Computed values

crystal, space group, system, functional, remark, result
Pd4CuAgSn2, P4/nmm, at 16 GPa, WC, -, density of states within about 0.4 eV of the Fermi level 0.368 states/eV per atom
Sr2Mg2SiSn, P21/m, on the lattice of Sr2Mg2SiGe, HISS, -, density of states within about 0.4 eV of the Fermi level 0.061 states/eV per atom
Zr2MnCu, Immm, "+3% biaxial strain in the (001) plane, other dimensions held", DFT-PBEsol, -, "density of states within about 0.4 eV of the Fermi level 0.969 states/eV per atom; energy relative to the unstrained cell 26.73 meV/atom; mean in-plane stress, positive in tension 8.550 GPa"
La2PdGa3, Fmmm, -, rMS-RPBEl, -, density of states within about 0.4 eV of the Fermi level 0.763 states/eV per atom
tetragonal Ta2Sc3N5O2, I4/mmm, -, DFT-PBEsol, -, density of states within about 0.4 eV of the Fermi level 0.086 states/eV per atom
cubic Al3Co8Mg4Si, Pm-3m, lattice parameters set to Mg4Rh8Al3Si values, DFT-PBEsol, doubtful, density of states within about 0.4 eV of the Fermi level 1.085 states/eV per atom
tetragonal CrGeAl2, I4/mmm, -, BEEF-vdW, -, density of states within about 0.4 eV of the Fermi level 0.524 states/eV per atom; largest spin moment on one atom 2.284 μB
orthorhombic PbCo2La2Ge3Si2, Ima2, -, vdW-DF-cx, -, density of states within about 0.4 eV of the Fermi level 0.394 states/eV per atom
Cu3Co4Ni5, Pmm2, at 20 GPa, AM05, -, density of states within about 0.4 eV of the Fermi level 1.293 states/eV per atom; spin polarisation near the Fermi level -57.50 %; largest spin moment on one atom 1.572 μB
cubic In4Mn8TiTa3, Pm-3m, -, rMS-RPBEl, doubtful, density of states within about 0.4 eV of the Fermi level 0.716 states/eV per atom; spin polarisation near the Fermi level -4.03 %; largest spin moment on one atom 2.776 μB
tetragonal AgZrHf, P4/nmm, -, DFT-r2SCAN, -, density of states within about 0.4 eV of the Fermi level 0.585 states/eV per atom; energy relative to the P4/mmm order 0.620 meV/atom
Sb3Ga3N5As, P3m1, -, DFT-HSE06, -, density of states within about 0.4 eV of the Fermi level 0.151 states/eV per atom
NbTeSe, P-3m1, -, rMS-RPBEl, -, density of states within about 0.4 eV of the Fermi level 0.590 states/eV per atom
Ti4MnSe8, R-3m, -, DFT-r2SCAN, -, density of states within about 0.4 eV of the Fermi level 0.495 states/eV per atom; spin polarisation near the Fermi level 37.72 %; largest spin moment on one atom 4.372 μB
CaTa7O9, P4/mmm, -, OFR2, -, density of states within about 0.4 eV of the Fermi level 0.213 states/eV per atom
Mo4Co2NiAg, Pmm2, on the lattice of Mo4Co2CuNi, DFT-r2SCAN, -, density of states within about 0.4 eV of the Fermi level 0.772 states/eV per atom